Calculated properties

Formula  Theory  Remark  log10 of the upper-bound first-order rate constant (s⁻¹) in the high-pressure limit at 200 °C  log10 of the upper-bound first-order rate constant (s⁻¹) in the high-pressure limit at 300 °C  log10 of the upper-bound first-order rate constant (s⁻¹) in the high-pressure limit at 400 °C
the gas-phase reaction Ge(NMe2)2(OH)2 → Ge(NMe2)2(OH) + OH  a collision-limit estimate on ωB97M(2)//PBE0-D3(BJ)  not checked against measurements  -29.9  -21.5  -15.5
gas-phase reaction Ge2H6 → GeH3 + GeH3  a collision-limit estimate on ωB97M(2)//PBE0-D3(BJ)  not checked against measurements  -14.5  -8.9  -5.0
gas-phase reaction [ZnCl(OAc)]2 → 2 ZnCl(OAc)  a collision-limit estimate on r2SCAN-D4//PBE0-D3(BJ)  not checked against measurements  6.1  8.4  10.0
the gas-phase reaction Ga(NMe2)(OiPr)2 → Ga(OiPr)2 + NMe2  a collision-limit estimate on CCSD(T)//PBE0-D3(BJ)  not checked against measurements  -15.8  -9.7  -5.4
gas-phase reaction AsH2(OiPr) → AsH2 + OiPr  a collision-limit estimate on PBE0-D3(BJ)  not checked against measurements  -10.9  -5.8  -2.2
the gas-phase reaction SnH3(CF3) → SnH2(CF3) + H  a collision-limit estimate on CCSD(T)//PBE0-D3(BJ)  not checked against measurements  -18.2  -12.0  -7.7
gas-phase reaction [InCl2(SMe)]2 → 2 InCl2(SMe)  a collision-limit estimate on ωB97M(2)//PBE0-D3(BJ)  not checked against measurements  0.6  4.0  6.4
the gas-phase reaction Mn(iPrCp)2 → Mn(iPrCp) + iPrCp  a collision-limit estimate on PBE0-D3(BJ)  not checked against measurements; the functionals disagree widely; a ground state's spin is unsure  -5.0  -0.1  3.3